Formula, Case, Method, Remark, Harmonic vibrational wavenumber ν̃ [cm-1]
hydroxylated (101) face of α-cristobalite SiO2 with 4.9 OH nm⁻² present as single silanols, "band of the bend of OH bonded to Si (mixed with the Si-O stretch of OH bonded to Si; motion of the slab's own bonds; one mode per cell) at the reacting site before the step O-H* + Hf(OEt)4 → O-Hf(OEt)3* + EtOH, 1.6 nm² cell", rev-vdW-DF2, such values missed their lab check in r2SCAN+rVV10, 976